Simulation summary

Li5PSe [P4/mmm] by DFT (r2SCAN) -> bulk modulus B_0 39 GPa
Pt6CoFe [I4/mmm] by SevenNet-0 (machine-learned potential) -> bulk modulus B_0 154 GPa
Zn2CdMg2S5 [I-4m2] by WC -> bulk modulus B_0 71 GPa
CuPt4Ni3 [P4/mmm] by SevenNet-l3i5 (machine-learned potential) -> bulk modulus B_0 201 GPa
Sn2InFe3 [P6/mmm] by MACE-MPA-0 (machine-learned potential) (remark: not the ground state) -> bulk modulus B_0 92 GPa
Ir5Mo [Cmmm] by PET-OMat-S (machine-learned potential) -> bulk modulus B_0 327 GPa
CrNiAl2 [P4/mmm] by DFT-PBEsol -> bulk modulus B_0 150 GPa
AgCaAs [P-6m2] by PET-OMAD-S (machine-learned potential) -> bulk modulus B_0 59 GPa
Ca3GeO5 [P-43m] by rigid-ion Morse (force field) -> bulk modulus B_0 93 GPa
NbRu2In [Fm-3m] by DFT (r2SCAN) -> bulk modulus B_0 230 GPa
Na3ClBr2 [P-3m1] by DFT-PBEsol -> bulk modulus B_0 23 GPa
GaAlCoY [Cmc21] by DFT-PBEsol -> bulk modulus B_0 98 GPa